Calculated properties

When orthorhombic VMoIrPt in Pmmm is calculated with r2SCAN, the volume-specific absorption cross-section σ$_{abs}$/V of a small sphere in H₂O (400–700 nm) is 7.7 μm²/μm³ and the volume-specific absorption cross-section σ$_{abs}$/V of a small sphere in H₂O (700–1350 nm) is 3.5 μm²/μm³.
We ran r2SCAN on orthorhombic Pd$_2$In$_2$Sn in Pmmn and found that its volume-specific absorption cross-section σ$_{abs}$/V of a small sphere in H₂O (400–700 nm) is 16 μm²/μm³ and its volume-specific absorption cross-section σ$_{abs}$/V of a small sphere in H₂O (700–1350 nm) is 4.4 μm²/μm³.
When Sc4MoSi3 in I4/mcm is calculated with r2SCAN, the volume-specific absorption cross-section σ$_{abs}$/V of a small sphere in H₂O (400–700 nm) is 14 μm²/μm³ and the volume-specific absorption cross-section σ$_{abs}$/V of a small sphere in H₂O (700–1350 nm) is 6.6 μm²/μm³.
We ran r2SCAN on AgO in P42/mmc and found that its volume-specific absorption cross-section σ$_{abs}$/V of a small sphere in H₂O (400–700 nm) is 9.9 μm²/μm³ and its volume-specific absorption cross-section σ$_{abs}$/V of a small sphere in H₂O (700–1350 nm) is 27 μm²/μm³.
When tetragonal Ba$_2$Au$_4$Ga$_3$Ge in P$\bar{4}$m2 is calculated with r2SCAN, the volume-specific absorption cross-section σ$_{abs}$/V of a small sphere in H₂O (400–700 nm) is 22 μm²/μm³ and the volume-specific absorption cross-section σ$_{abs}$/V of a small sphere in H₂O (700–1350 nm) is 4.8 μm²/μm³.
We ran r2SCAN on orthorhombic Mg$_6$PtAu$_2$ in Immm and found that its volume-specific absorption cross-section σ$_{abs}$/V of a small sphere in H₂O (400–700 nm) is 17 μm²/μm³ and its volume-specific absorption cross-section σ$_{abs}$/V of a small sphere in H₂O (700–1350 nm) is 3.2 μm²/μm³.
We ran r2SCAN on orthorhombic ScIrSi$_2$ in Pnma and found that its volume-specific absorption cross-section σ$_{abs}$/V of a small sphere in H₂O (400–700 nm) is 8.5 μm²/μm³ and its volume-specific absorption cross-section σ$_{abs}$/V of a small sphere in H₂O (700–1350 nm) is 3.7 μm²/μm³.
When orthorhombic LaRh$_2$Cu$_2$B in Cmm2 is calculated with r2SCAN, the volume-specific absorption cross-section σ$_{abs}$/V of a small sphere in H₂O (400–700 nm) is 16 μm²/μm³ and the volume-specific absorption cross-section σ$_{abs}$/V of a small sphere in H₂O (700–1350 nm) is 5.3 μm²/μm³.